Simulation summary

With ωB97M-V/SMD//B3LYP-D4, we obtain for TaO(OH)2-OTaO(OH)2 + H2O2 (aq), TS3 of Ta-O cleavage, Ta2O5 cluster model, O-O bond of H2O2 preserved (3 further explicit waters, etchant at 1 mol/L, a path on which the metal first binds the new group; at this point: 2 H transfers) a Wiberg bond index of the Ta–O bond to the leaving group of 0.71, a net atomic charge of the tantalum centre from intrinsic atomic orbitals of 1.95 e and a net atomic charge of the leaving O from IAO population analysis of -0.85 e.
Calculations on the third intermediate of the wet etch of Ta2O5 by aqueous H3PO4, for cleavage of the Ta-O bond of the cluster TaO(OH)2-OTaO(OH)2 (4 further explicit waters, etchant at 1 mol/L, a path on which the metal first binds the new group; at this point: with the bond whole and a new group other than water on the metal) with ωB97M-V/SMD//B3LYP-D4 yield a Wiberg bond index of the Ta–O bond to the leaving group of 0.46, a net atomic charge of the tantalum centre from intrinsic atomic orbitals of 2.00 e and a net atomic charge of the leaving O from IAO population analysis of -0.81 e.
With ωB97M-V/SMD//B3LYP-D4, we obtain for the second transition state (TS2) on the pathway in which H2PO4⁻ attacks TaO(OH)2-OTaO(OH)2 (a cluster representing Ta2O5) in water and breaks its Ta–O bond (3 further explicit waters, etchant at 1 mol/L, a path on which the metal first binds the new group; at this point: H transfer) a Wiberg bond index of the Ta–O bond to the leaving group of 0.66.